First-principles data

Ta$_3$B$_2$S$_3$ (P3m1, No. 156); r2SCAN; bulk modulus: 63 GPa
TiGe2 (P6222); r2SCAN; bulk modulus: 125 GPa